Simulation summary

In5Ga2Sb3As4 in R3m, -2.4% axial strain in the [0001] direction | CHGNet 0.3.0 (machine-learned potential) | volume per atom: 30 A^3/atom
Sr2Zn4InGaGe2 in Amm2, on the lattice of Sr2Zn4AlGaGe2 | PET-OMAD-S (machine-learned potential) (remark: without LO-TO splitting) | highest-frequency Γ mode without LO–TO splitting: 243 1/cm